Simulation summary

Crystal  Space group  Theory  Theoretical change of the functional's gap to the α-NaFeO2-type form [eV]  Change of volume to the α-NaFeO2-type form [%]
CdGeBi2  I-42d  the relaxation of a second structure type (r2SCAN)  0.00  -20.3